First-principles data

transition-state theory on optB88-vdW//r2SCAN+rVV10 (no better than guessing on published processes) run on bare TiN(100) versus amorphous SiO2 with 4.1 OH per nm², initial uptake of MoOCl4 after the inhibitor pyridine (100 Pa; a full layer wherever it stays), precursor at 10 Pa (remark: r2SCAN+rVV10 missed its lab check on sticking probabilities; first steps on ideal surfaces, not a film's selectivity; one patch of a glass that a learned potential made; the limits are for a further step that takes 1 s or no time; the slab has a lower form; this approach missed its lab check on selectivity; uptake on TiN(100) may be too high) finished: lower limit of log10 of the uptake rate on TiN(100) over that on SiO2 (550 °C) = -2.4, upper limit of log10 of the uptake rate on TiN(100) over that on SiO2 (550 °C) = 2.4